Computed values

Crystal & Symmetry & Case & Method & Remark & Result \\
\hline
Ru (ruthenium) & P6_3/mmc, #194 & freestanding (0001) thin film (t = 2.35 nm), thickness 11 ML, temperature 300 K, current direction [11-20], resolved by atomic-sphere weights & r²SCAN & - & G_layer/G_total (ballistic, layer 1 from the top) 11.7 %; G_layer/G_total (ballistic, layer 2 from the top) 8.1 %; G_layer/G_total (ballistic, layer 3 from the top) 8.5 %; G_layer/G_total (ballistic, layer 4 from the top) 8.5 %; G_layer/G_total (ballistic, layer 5 from the top) 9.1 %; G_layer/G_total (ballistic, layer 6 from the top) 8.2 % \\
transfer of one N(CH3)2 ligand from adsorbed Al(N(CH3)2)2F to the Al/Rh-terminated RhAl(110) surface to leave adsorbed Al(N(CH3)2)F & - & - & harmonic transition-state theory on optB88-vdW//rev-vdW-DF2 & the same calculation in rev-vdW-DF2 missed its lab check on barriers & log10(k_1/s⁻¹), forward step, T = 200 °C 5.9; log10(k_1/s⁻¹), forward step, T = 300 °C 7.2; log10(k_1/s⁻¹), forward step, T = 400 °C 8.2; log10 k_b (s⁻¹ per site, unit coverages) at 300 °C 9.3; log10 of the probability of reaction per surface impingement from the gas at 300 °C 0.0 \\